| crystal | space group | system | theory | remark | result |
|---|---|---|---|---|---|
| bare Rh(111) surface | - | Cl atom (bonded to Nb, and to Rh of the surface; one of 2 alike) of intact adsorbed NbCl5, coverage 1.01 × 10¹⁴ cm⁻² | r²SCAN ΔSCF on r²SCAN+rVV10 geometries | its lab check passed, but had no case like this; at best metastable, as a reacted form is lower | Cl 2p3/2 binding energy (referenced to the Fermi level, calibrated to one measured line) 198.57 eV |
| Si–O bond cleavage in Si(OSiH₃)F₂-OSiH₃ (SiO₂ cluster model) by HO₂⁻ in aqueous solution with the anion's O–O bond left intact | - | with 3 extra explicit water molecules and 1 M etchant, via an associative route | ωB97M-V/SMD//B3LYP-D4 | this method missed its lab check | ΔE‡_elec(gas) contribution to ΔG‡ (25 °C) 132.3 kJ/mol; implicit solvation contribution to the free energy barrier at 25 °C -58.6 kJ/mol; contribution of the zero-point energy change to the free energy of activation at 25 °C -12.0 kJ/mol; thermal correction to ΔH‡ at 25 °C (ZPE not included) -6.5 kJ/mol; entropic barrier −TΔS‡ at 25 °C 15.6 kJ/mol |
| gas-phase reaction Zn(OtBu)2 → Zn(OtBu) + OtBu | - | - | a collision-limit estimate on ωB97M-V//PBE0-D3(BJ) | not checked against measurements | upper-bound log10 k(p→∞) at 200 °C, with k in s⁻¹ -19.9; upper-bound log10 k(p→∞) at 300 °C, with k in s⁻¹ -12.9; upper-bound log10 k(p→∞) at 400 °C, with k in s⁻¹ -8.0 |
| w-AlN:(Hf,C) with Hf substituting 4.17% of cations and C substituting 4.17% of anions | - | single-domain, fully relaxed Al₄₆Hf₂C₂N₄₆ supercell, one special quasi-random structure | DFT-HSE06 | not checked against measurements | piezoelectric coefficient e33 1.95 C/m2; piezoelectric coefficient e31 -0.67 C/m2; piezoelectric coefficient e15 -0.28 C/m2; e31,f -1.29 C/m2 |
| interstitial molecular N₂ in amorphous In-Ga-Zn-O with In:Ga:Zn of 10:1:1 | - | void-adjacent site, q = 0 geometry: N₂ molecule, no metal bond on one N, d(N–Zn) = 2.32 Å for the other, EF = E_CBM, referenced to gas-phase N₂ | HSE06 (relaxed in HSE06) | a learned potential made the glass; not checked against measurements; without dispersion; one site in one model | E_f (q = 0) 2.01 eV |
| Ti on W's site beside an adatom of H in free-standing monolayer 2H-WS2 | - | - | r²SCAN+rVV10 | the same atoms are lower as another defect; not checked against measurements | Eb for neutral pair from neutral constituents (positive means attraction) 1.60 eV |
| the reaction TiCp2* + H* → Ti(Cp)* + CpH* on Al-terminated Al3Ti(110) | - | - | harmonic transition-state theory on RPBE//rev-vdW-DF2 | a lower path, on which other bonds change too, may exist; the barrier may be far too high, as the path may not begin at the reactant's lowest pose; the path may not begin at the reactant's pose; DFT didn't follow the whole path | log10 kb (s⁻¹ per site, unit coverages) at 300 °C 0.9 |
| Ge(100)-(2×1), with one H on each dimer atom | - | reaction Ge-H* + SiH3Cl → Ge-SiH2Cl* + H2, 1.28 nm² cell | optB88-vdW//r²SCAN+rVV10 | r2SCAN+rVV10 missed its lab check on barriers | activation barrier relative to the adsorbed state 1.93 eV; saddle-point energy relative to the isolated reactants 1.59 eV |
| chlorine incorporated in place of oxygen in an amorphous oxide of In, Ga and Zn in the atomic ratio 1:2:1 | - | mean over sites, Fermi level at the conduction band minimum, against ½Cl₂ and ½O₂ | HSE06 (relaxed in HSE06) | a learned potential made the glass; not checked against measurements | E_f (q = +1) 1.71 eV |
| isolated Sr atom on a suspended pristine 1H-TaS₂ monolayer | - | relaxed adsorption geometry | rev-vdW-DF2 | - | QTAIM charge of Sr 1.51 e; site-projected moment of Sr (Hirshfeld scheme) 0.00 μ_B; M_tot 0 μ_B; nearest-neighbour Sr–S distance 2.72 Å |
| SiO₂ (amorphous, 4.1 surface OH per nm²) | - | surface Si atom (bonded to 3 O, and to O of the adsorbate; 1.2 Å below the adsorbate-free surface's top heavy atom) beside reacted MeCHO (inserted into a surface Si-O bond), coverage 0.69 × 10¹⁴ cm⁻² | HSE06 ΔSCF on r²SCAN+rVV10 geometries | its lab check passed, but had no case like this; one small patch, and a learned potential made the glass; the surface is metastable, as it has a lower form; other products may be lower | Si 2p3/2 XPS peak position on a binding-energy scale zeroed at the adsorbate-free surface's vacuum level and calibrated with one measured line 108.81 eV; ΔEB(Si 2p3/2) relative to the substrate line -0.10 eV |
| electron-impact ion-pair formation from gas-phase Si₂H₅ producing SiH₂⁻ and SiH₃⁺ | - | - | CCSD(T)//ωB97X-D3(BJ) | not checked against measurements | 0 K thermochemical threshold energy 9.41 eV |
| unsupported 6-cation-layer HfO₂ (100) slab cleaved from the antipolar Pbca phase | - | indexed with a = 10.0 Å, b = 5.2 Å, c = 5.0 Å, O adatoms in a peroxo configuration, 2 per 26 Å² cell on each face | one-shot HSE06 on r²SCAN+rVV10 orbitals and geometries | not checked against measurements | surface formation energy (mean of both faces, relative to the crystal and free O2 at 0 K) 2.3 J m-2; excess energy over the bulk monoclinic (P21/c) polymorph and free O₂ molecules at 0 K 694.6 meV per cation; energy of the uncleaved crystal above the bulk monoclinic phase (space group P21/c) 56.9 meV per cation; peroxide formation energy per added O, referenced to the clean slab and O₂ (negative = exothermic) 0.306 eV; ionization energy shift with respect to the bare film (referenced to the bulk band edge, average of both faces) 1.07 eV |
| amorphous indium zinc oxide with an atomic In:Zn ratio of 1:2 | - | Zn atom (bonded to 4 O; 3.48 Å from the defect) at an O vacancy holding one H (charge +1; as H on metal; the missing O was bonded to 2 In and 2 Zn; nearest metals Zn at 1.9 Å, In at 2.1 Å, In at 2.3 Å, Zn at 2.9 Å and Zn at 3.5 Å) | DFT-r2SCAN | not checked against measurements; a learned potential made the glass; without the cell's charged background, about 0.2 eV higher per unit of positive charge; with the core hole its sign may differ | initial-state Zn 1s core-level binding energy shift relative to the Zn average in the defect-free film -0.07 eV; change in the atom's initial-state Zn 1s binding energy on introducing the defect -0.04 eV |
| NiSi(010) (clean surface, Pnma indexing, b = shortest axis) | - | Mo atom (in Cl4Mo; bonded to 4 Cl, and to Si of the surface) of reacted MoCl5 (split into Cl4Mo (on Ni and Si) and Cl (on Si)), coverage 0.89 × 10¹⁴ cm⁻² | RPBE ΔSCF on r²SCAN+rVV10 geometries | not checked against measurements; the thin slab distorts; the surface is metastable, as it has a lower form; other products may be lower; about the mean of a spin-split line; less sure for a transition metal in a compound | Mo 3d5/2 core-level shift vs. Mo bonded to 6 C in gaseous molybdenum hexacarbonyl (adsorbate-free surface work function added) -2.28 eV |
| the gas-phase reaction SnCl(NH2)3 → Sn(NH2)3 + Cl | - | - | ωB97M(2)//PBE0-D3(BJ) | - | bond dissociation energy at 298 K (as an enthalpy) 385.2 kJ/mol |
| pristine Cu(111) | - | full inhibitor layer of pyrrole (bound by pyrrole → C4H4N* + ½ H2), in-plane cell area 1.48 nm², areal density of 4.0 molecules/nm² | optB88-vdW//r²SCAN+rVV10 | r2SCAN+rVV10 missed its lab check on layers' densities and losses; the full layer is unfavourable at 200 °C and 100 Pa | layer-averaged reaction energy per molecule -0.16 eV; reaction energy of putting back the most weakly held molecule -0.10 eV |
| Fd-3m Si_(1−x)Ge_x with x = 1.85% (9.2×10²⁰ substitutional Ge atoms per cm³) | - | ordered neutral dopants, r2SCAN lattice parameters of the pristine host, site symmetry -43m | DFT-r2SCAN | not checked against measurements | average Ge nearest-neighbor distance 2.389 Å; Ge offset from the regular lattice position 0.00 Å; average first-shell distance around the replaced atom in the undoped lattice 2.357 Å |
| CH₂OH(a) → CHOH(a) + H(a) on NiAl(110)-Al/Ni | - | - | r²SCAN+rVV10//rev-vdW-DF2 | the same calculation in rev-vdW-DF2 missed its lab check | activation barrier relative to the adsorbed reactant 0.74 eV |
| cristobalite-like GeSe₂ | I4̄2d | P interstitial | r²SCAN+rVV10 with HSE06 band edges | a lower state may be missing; a charge may not be stable; such peaks were too low in GaN | peak emission energy Eem for electron capture at charge 0 (if radiative) 0.68 eV |
| Ir3Si | I4/mcm | r2SCAN structure | LAK + Boltzmann transport with a constant mean free path | not checked against measurements | transverse orbital magnetoresistance Δρ/ρ at Bλ = 100 T nm (averaged over three axes) 1.8 %; transverse orbital magnetoresistance Δρ/ρ at Bλ = 1000 T nm (averaged over three axes) 44 %; orbital magnetoresistance with field parallel to current (average of three axes, B times mean free path = 100 T nm) 0.69 %; orbital magnetoresistance with field parallel to current (average of three axes, B times mean free path = 1000 T nm) 17 % |
| diamond cubic Si | Fd-3m | As on Si's site next to B on Si's site, charge 0, C3v symmetry | DFT-r2SCAN | - | B–Si separation averaged over 3 neighbours of the defect's boron atom (64-site supercell, single-k-point sampling) 2.100 Å; total magnetic moment (spin contribution) 0 μ_B |
| adsorbed XeF₂ on β-Si₃N₄(0001) with surface densities of 6.0 nm⁻² OH and 6.0 nm⁻² NH | - | molecularly adsorbed at 0.67 per nm² | r²SCAN+rVV10 | not checked against measurements; the surface is metastable, as it has a lower form; at best metastable, as a reacted form is lower in r2SCAN+rVV10 | adsorption energy (negative if bound) -0.50 eV |
| CaPtSn | Pnma | r2SCAN structure, axes b < a < c | r²SCAN with spin–orbit coupling + Boltzmann transport with a constant mean free path | not checked against measurements | transverse orbital magnetoresistance Δρ/ρ at Bλ = 100 T nm (averaged over three axes) 2.0 %; transverse orbital magnetoresistance Δρ/ρ at Bλ = 1000 T nm (averaged over three axes) 38 %; orbital magnetoresistance with field parallel to current (average of three axes, B times mean free path = 100 T nm) 0.67 %; orbital magnetoresistance with field parallel to current (average of three axes, B times mean free path = 1000 T nm) 14 % |